Computed values

MACE-MPA-0 (machine-learned potential) run on LiLaBi2O7 (I-4m2) finished: formation energy = -1.7 eV per atom
DFT-PBEsol run on vacancy-ordered double perovskite cesium titanium(IV) chloride finished: formation energy = -1.9 eV per atom; vs experiment: formation enthalpy -1797 kJ/mol
DFT (r2SCAN) run on Ge3SiO8 (P2/m) finished: formation energy = -2.1 eV per atom
rev-vdW-DF2 run on TaSbF (P3m1) finished: formation energy = -0.8 eV per atom
PBE+U run on Tl4MnBiF9 (Pmc21) finished: formation energy = -2.4 eV per atom
MACE-MPA-0 (machine-learned potential) run on Ni4GeSi (C2/m) finished: formation energy = -0.4 eV per atom
DFT (LDA) run on spinel cobaltosic oxide (remark: doubtful: it includes the strain energy of another functional's geometry) finished: formation energy = -1.3 eV per atom; vs experiment: formation enthalpy -891 kJ/mol
r²SCAN+rVV10 run on MoReS3Se (Pm) (remark: doubtful: it includes the strain energy of another functional's geometry) finished: formation energy = -0.7 eV per atom
DFT-PBE run on CdNiTe2 (Cm) (remark: doubtful: it includes the strain energy of another functional's geometry) finished: formation energy = -0.1 eV per atom
WC run on Mg2TiMnO6 (P4/mmm) (remark: not the ground state; doubtful: it includes the strain energy of another functional's geometry) finished: formation energy = -2.4 eV per atom
vdW-DF-C09 run on GeAsSbSe4 (R3m) finished: formation energy = -0.1 eV per atom
LAK run on PtOTe (P3m1) (remark: doubtful: it includes the strain energy of another functional's geometry) finished: formation energy = -0.3 eV per atom